DFT results

Within r²SCAN+rVV10, tricarbonyl(trimethylenemethane)ruthenium adsorbed on a full inhibitor layer of benzaldehyde (bound by benzaldehyde → benzaldehyde*; 2.2 per nm²), less one molecule per cell, on clean TiN(100) (1.78 nm² of surface per supercell) (remark: not checked against measurements) is found to have an E_ads of the molecule (negative = bound) of -1.04 eV.

Within rev-vdW-DF2//r²SCAN+rVV10, the reaction F* + MoO2Cl2 → MoO2FCl2* (bound by one of its O in the place of that F) on a-HfO2 with 6.7 F/nm² (1.19 nm² of surface per supercell) (remark: not checked against measurements; one patch of a glass that a learned potential made; the slab has a lower form) is found to have an energy of the adsorbed products relative to the separated reactants of -0.66 eV.

The reaction Ru(EtCp)2 → C14H17Ru* + H* (by C-H scission; Ru(EtCp)2 = bis(ethylcyclopentadienyl)ruthenium) at a full inhibitor layer of aniline (bound by aniline → C6H6N* + ½ H2; 3.3 per nm²) on Ru (10-10), bare (A = 0.92 nm², P = 10 Pa) was studied in transition-state theory on rev-vdW-DF2//r²SCAN+rVV10 (remark: not checked against measurements; crowded by its periodic images; its electronic state is in doubt; r2SCAN+rVV10's magnetism here may be an artefact; the inhibitors move aside, over an unknown barrier; with estimated vibrations), where its Arrhenius E_a of the reaction from the adsorbed state at 250 °C equals 1.93 eV and its log10 of the first-order rate constant for reaction of the adsorbed species, in s⁻¹, at 250 °C equals -5.0.

Dicarbonyl(cyclopentadienyl)cobalt adsorbed on a full inhibitor layer of acetic acid (bound by AcOH + OH* → C2H3O2* + H2O; 3.4 per nm²), less one molecule per cell, on amorphous SiO2 with 4.1 OH per nm² (1.45 nm² cell) was studied in transition-state theory on r²SCAN+rVV10 (remark: not checked against measurements; one patch of a glass that a learned potential made; the slab has a lower form; with estimated vibrations), where its Arrhenius E_a for molecular desorption at 250 °C equals 0.58 eV, its log10 of the prefactor of molecular desorption in s⁻¹ at 250 °C equals 17.2, its lg(k_des/s⁻¹), molecular desorption, T = 150 °C equals 10.3, its lg(k_des/s⁻¹), molecular desorption, T = 250 °C equals 11.6 and its lg(k_des/s⁻¹), molecular desorption, T = 350 °C equals 12.5.